Computed values

We ran LDA (VWN) on S4Se2Sn3 [Cm, No. 8] (remark: doubtful: it includes the strain energy of another functional's geometry) and found that its energy relative to the C2/m order with 39% unlike pairs is 1.478 meV/atom.